First-principles data

Crystal & Space group & Theory & Result \\
\hline
VSn & P6/mmm & r²SCAN & E$_f$ -0.12 eV per atom \\
ZrRu$_5$Ga$_4$ & P4/mmm & r²SCAN & main component V$_{zz}$ of the EFG tensor at Zr 0.69 ×10²¹ V/m²; Zr-site field-gradient asymmetry parameter 0.00; unsigned quadrupole coupling constant (QCC) of Zr 2.92 MHz; max. NQR freq. (Zr) 0.875 MHz \\